Calculated properties

Q: What does DFT-HSE06 give for the Cd_C defect in 3C-SiC (#216) (q = +1, 3 unpaired spins) (remark: its small supercell probably lowers the symmetry; from a small supercell, whose images affect the defect strongly)?
A: The distance from Cd to Si (the 4 nearest Si) is 2.30 Å and the stretching force constant between Cd and Si (the 4 nearest Si) is 12.4 eV/Å².